Calculated properties

[r2SCAN+rVV10] Cu(111) (clean surface), reaction C2H2N3* + H2O → triazole + OH* at a full inhibitor layer of 1,2,4-triazole (bound by triazole → C2H2N3* + ½ H2; 5.4 per nm²), supercell area of 1.48 nm² (remark: this method missed its lab check on layers' densities and losses; from a constrained structure, not a true saddle; includes a rearrangement of the surface; other bonds change too): reaction barrier from the adsorbed state = 0.35 eV
[rev-vdW-DF2//r2SCAN+rVV10] Si(110) covered by a monolayer of hydrogen (one atom bound to each uppermost Si), reaction Si3H8 → SiH2(SiH3)* + SiH3* (opening one of the surface's Si-Si bonds), supercell area of 1.25 nm² (remark: r2SCAN+rVV10 missed its lab check on barriers): reaction barrier from the adsorbed state = 2.85 eV, apparent barrier (transition state vs. separated reactants) = 2.48 eV
[HSE06-D3(BJ)//r2SCAN+rVV10] hydroxylated monoclinic ZrO2(-111), with 4.5 bridging OH per nm², carrying the product of O-H* + RuCpEt(CO)2 → O-RuEt(CO)2* + CpH, reaction RuEt(CO)2* + H2 → RuH(CO)2* + C2H6, 1.33 nm² cell (remark: not checked against measurements; a higher saddle may lie on the way; the reference surface relaxed to a lower form): reaction barrier from the adsorbed state = 0.54 eV, apparent barrier (transition state vs. separated reactants) = 0.43 eV
[r2SCAN+rVV10] Ru(0001) (clean surface), reaction RuCp2 → C10H9Ru* + H* (by C-H scission; RuCp2 = bis(cyclopentadienyl)ruthenium) at a full inhibitor layer of ethanol (bound by EtOH → C2H5O* + ½ H2; 5.7 per nm²), supercell area of 1.57 nm² (remark: not checked against measurements; an unconfirmed saddle; the inhibitors move aside, over an unknown barrier): reaction barrier from the adsorbed state = 1.05 eV
[RPBE//r2SCAN+rVV10] Pt(111) (clean surface), reaction C6H9* + H2O → hexyne + OH* at a full inhibitor layer of 3-hexyne (bound by hexyne → C6H9* + ½ H2; 3.0 per nm²), supercell area of 1.67 nm² (remark: r2SCAN+rVV10 missed its lab check on layers' densities and losses): reaction barrier from the adsorbed state = 2.18 eV, apparent barrier (transition state vs. separated reactants) = 2.29 eV, reaction energy to the adsorbed products, relative to the separated reactants = 1.10 eV, reaction energy from the separated reactants to the separated products = 0.42 eV, by-product desorption energy = -0.68 eV
[rev-vdW-DF2//r2SCAN+rVV10] amorphous Si3N4 with 4.3 NH2 and 4.3 NH per nm², carrying the product of N-H* + Ru(cymene)(chd) → N-Ru(cymene)(chd·H)*, reaction Ru(cymene)(chd·H)* + H2 → Ru(chd·H)(H2)* + cymene (with the co-reactant's H-H bond parted), supercell area of 1.16 nm² (remark: not checked against measurements; a lower path may exist; crowded by its periodic images; its edge-sharing tetrahedra may be unusually reactive; one patch of a glass that a learned potential made; the reference surface relaxed to a lower form; the saddle covers only part of the step; the slab has a lower form; the surface rearranged as it relaxed): reaction barrier from the adsorbed state = 0.84 eV, apparent barrier (transition state vs. separated reactants) = 0.73 eV
[rev-vdW-DF2//r2SCAN+rVV10] monoclinic HfO2(-111) hydroxylated to 2.3 OH/nm² at terminal sites and 2.3 OH/nm² at bridging sites, reaction C3H9OSi* + H* → C3H10OSi at a full inhibitor layer of (dimethylamino)trimethylsilane (bound by SiMe3(NMe2) + H* → SiC3H9* + C2H7N; 3.1 per nm²), supercell area of 1.31 nm² (remark: r2SCAN+rVV10 missed its lab check on layers' densities and losses; a lower path may exist): activation energy (E_act) = 0.89 eV
[ωB97M-V//r2SCAN+rVV10] amorphous SiO2 surface with an OH density of 4.1 nm⁻², reaction C6H6O3P* + H* → C6H6 + HO3P* at a full inhibitor layer of phenylphosphonic acid (bound by PhPO3H2 + OH* → PC6H6O3* + H2O; 3.4 per nm²), supercell area of 1.45 nm² (remark: r2SCAN+rVV10 missed its lab check on layers' densities and losses; one patch of a glass that a learned potential made; other bonds change too; the slab has a lower form): activation energy (E_act) = 3.47 eV, highest energy barrier from a minimum lying on the path itself = 3.49 eV, heat of reaction at the DFT energy level (ΔE), to adsorbed products = 0.21 eV, energy of reaction to the separated products = 0.75 eV, by-product desorption energy = 0.53 eV
[HSE06-D3(BJ)//r2SCAN+rVV10] amorphous TiO2 with 4.1 OH per nm², carrying the product of O-H* + RuCpEt(CO)2 → O-Ru(C5H5)(CO)2* + C2H6, reaction Ru(C5H5)(CO)2* + H2 → RuH(C5H5)(CO)2* + H* (with that H on an atom that held the fragment), 1.46 nm² cell (remark: not checked against measurements; one patch of a glass that a learned potential made): reaction barrier from the adsorbed state = 1.32 eV, apparent barrier (transition state vs. separated reactants) = 1.20 eV
[rev-vdW-DF2//r2SCAN+rVV10] amorphous Al2O3 surface with an OH density of 7.2 nm⁻², reaction C5H7O2* + H2O → Hacac + OH* at a full inhibitor layer of acetylacetone (enol) (bound by Hacac + OH* → C5H7O2* + H2O; 3.6 per nm²), supercell area of 1.11 nm² (remark: r2SCAN+rVV10 missed its lab check on layers' densities and losses; one patch of a glass that a learned potential made; the slab has a lower form; the top comes before the co-reactant splits): reaction barrier from the adsorbed state = 1.33 eV, apparent barrier (transition state vs. separated reactants) = 0.53 eV
[rev-vdW-DF2//r2SCAN+rVV10] Mo(110) (clean surface), reaction C5H15N2Si* → CH3* + C4H12N2Si* at a full inhibitor layer of tris(dimethylamino)(methyl)silane (bound by SiMe(NMe2)3 → SiC5H15N2* + C2H6N*; 1.3 per nm²), supercell area of 1.54 nm² (remark: r2SCAN+rVV10 missed its lab check on layers' densities and losses; a higher saddle may lie on the way): activation energy (E_act) = 0.82 eV
[optB88-vdW//r2SCAN+rVV10] hydroxyl-covered wurtzite ZnO(0001) (bridging OH coverage 5.6 nm⁻²), reaction O-H* + MoCl5 → O-MoCl4* + HCl, supercell area of 1.08 nm² (remark: r2SCAN+rVV10 missed its lab check on barriers; a higher saddle may lie on the way; includes a rearrangement of the surface; the polar slab has an unscreened field; the saddle may be that of another motion): reaction barrier from the adsorbed state = 1.57 eV
[rev-vdW-DF2//r2SCAN+rVV10] clean c-TaN(100), distorted, reaction Ru(EtCp)2 → C14H17Ru* + H* (by C-H scission, on the surface's metal atoms; Ru(EtCp)2 = bis(ethylcyclopentadienyl)ruthenium), supercell area of 1.54 nm² (remark: r2SCAN+rVV10 missed its lab check on barriers; a higher saddle may lie on the way; a structure isn't fully relaxed; its electronic state is in doubt; the ideal slab's distortion is peculiar to this cell): reaction barrier from the adsorbed state = 1.08 eV, apparent barrier (transition state vs. separated reactants) = 0.18 eV
[rev-vdW-DF2//r2SCAN+rVV10] TiN (100), bare, reaction Ru(tmm)(CO)3 → Ru(tmm)(CO)2* + CO* (Ru(tmm)(CO)3 = tricarbonyl(trimethylenemethane)ruthenium) at a full inhibitor layer of butylsilane (bound by SiH3(nBu) → SiC4H11* + ½ H2; 5.6 per nm²), supercell area of 1.78 nm² (remark: not checked against measurements; from a constrained structure, not a true saddle; its electronic state is in doubt): reaction barrier from the adsorbed state = 5.86 eV
[HSE06-D3(BJ)//r2SCAN+rVV10] dimerized Ge(100)-(2×1) surface saturated with one H atom per dimer atom, reaction B2H6 → B2H5* + H* (with further changes of bonds), supercell area of 1.28 nm² (remark: r2SCAN+rVV10 missed its lab check on barriers; a lower path may exist): reaction barrier from the adsorbed state = 3.09 eV, apparent barrier (transition state vs. separated reactants) = 2.81 eV
[RPBE//r2SCAN+rVV10] amorphous RuO2 film on Ru(0001) bearing 3.8 OH/nm² (model of the native oxide on Ru), reaction AlMe2(OiPr) → AlMe(OiPr)* + Me* (AlMe2(OiPr) = isopropoxodimethylaluminium), supercell area of 1.57 nm² (remark: r2SCAN+rVV10 missed its lab check on barriers; a higher saddle may lie on the way; a lower, reacted state exists; a structure isn't fully relaxed; its electronic state is in doubt; one patch of a glass that a learned potential made; the adsorbed molecule has a nearly broken bond; the reference surface relaxed to a lower form): reaction barrier from the adsorbed state = 0.09 eV
[rev-vdW-DF2//r2SCAN+rVV10] clean TiSi2(001) with the C54 structure, reaction C5H7O2* + H2 → Hacac + H* at a full inhibitor layer of acetylacetone (enol) (bound by Hacac → C5H7O2* + H*; 2.6 per nm²), supercell area of 1.57 nm² (remark: r2SCAN+rVV10 missed its lab check on layers' densities and losses; from a constrained structure, not a true saddle; the slab has a lower form): reaction barrier from the adsorbed state = 1.01 eV, apparent barrier (transition state vs. separated reactants) = 0.94 eV
[r2SCAN+rVV10] amorphous InGaZnO4 surface with an OH density of 6.9 nm⁻², reaction HfCp(NMe2)3 → Hf(C5H5)(NMe2)2* + NMe2* (with further changes of bonds; HfCp(NMe2)3 = (cyclopentadienyl)tris(dimethylamido)hafnium), supercell area of 1.16 nm² (remark: this method missed its lab check on barriers; a lower path may exist; crowded by its periodic images; one patch of a glass that a learned potential made; the slab has a lower form): reaction barrier from the adsorbed state = 1.26 eV, apparent barrier (transition state vs. separated reactants) = -1.27 eV
[r2SCAN+rVV10] 4H-SiC(0001), with one H on each top Si atom, reaction Si-H* + MoF6 → Si-F* + MoHF5, 0.98 nm² cell (remark: this method missed its lab check on barriers; an electron probably moves on adsorption; on the hexagonally stacked one of this polytype's two terraces): reaction barrier from the adsorbed state = 1.29 eV
[rev-vdW-DF2//r2SCAN+rVV10] adsorbate-free (010) face of NiSi (Miller indices referred to the Pnma cell with b shortest), reaction HfCp(NMe2)3 → Hf(C5H5)(NMe2)2* + NMe2* (with further changes of bonds; HfCp(NMe2)3 = (cyclopentadienyl)tris(dimethylamido)hafnium), supercell area of 1.13 nm² (remark: r2SCAN+rVV10 missed its lab check on barriers; crowded by its periodic images; the slab has a lower form): reaction barrier from the adsorbed state = 0.12 eV, apparent barrier (transition state vs. separated reactants) = -1.71 eV
[RPBE//r2SCAN+rVV10] bare W(110), reaction C8H18O3P* + H2O → OctPO3H2 + OH* at a full inhibitor layer of octylphosphonic acid (bound by OctPO3H2 → PC8H18O3* + ½ H2; 5.4 per nm²), 1.48 nm² cell (remark: r2SCAN+rVV10 missed its lab check on layers' densities and losses): reaction barrier from the adsorbed state = 0.00 eV, apparent barrier (transition state vs. separated reactants) = 0.50 eV, reaction energy to the adsorbed products, relative to the separated reactants = 0.32 eV, reaction energy from the separated reactants to the separated products = -1.44 eV, by-product desorption energy = -1.76 eV
[optB88-vdW//r2SCAN+rVV10] native cobalt oxide, modelled as wurtzite CoO(0001) with 5.7 bridging OH/nm², reaction Ru(acac)2(CO)2 → RuC12H14O6* (in which the surface's O-H bond parts; Ru(acac)2(CO)2 = bis(acetylacetonato)dicarbonylruthenium), supercell area of 1.40 nm² (remark: r2SCAN+rVV10 missed its lab check on barriers; a lower, reacted state exists; this method nearly closes the oxide's gap): reaction barrier from the adsorbed state = 0.85 eV
[rev-vdW-DF2//r2SCAN+rVV10] amorphous MoO3 slab with a surface OH density of 4.1 per nm², modeling the native oxide on molybdenum, reaction O-H* + Ru(PhEt)(Et-chd) → O-Ru(PhEt)(Et-chd·H)* (Ru(PhEt)(Et-chd) = (1-ethyl-1,4-cyclohexadiene)(ethylbenzene)ruthenium), supercell area of 1.46 nm² (remark: r2SCAN+rVV10 missed its lab check on barriers; a lower path may exist; from a constrained structure, not a true saddle; one patch of a glass that a learned potential made): reaction barrier from the adsorbed state = 1.74 eV, apparent barrier (transition state vs. separated reactants) = -0.11 eV
[HSE06-D3(BJ)//r2SCAN+rVV10] Si0.5Ge0.5(100)-(2×1), with one H on each dimer atom, reaction Si-H* + MoOCl4 → Si-Cl* + MoHOCl3, 1.22 nm² cell (remark: r2SCAN+rVV10 missed its lab check on barriers; a higher saddle may lie on the way; a lower path may exist; an electron probably moves on adsorption; its electronic state is in doubt; one random arrangement of the alloy): reaction barrier from the adsorbed state = 0.59 eV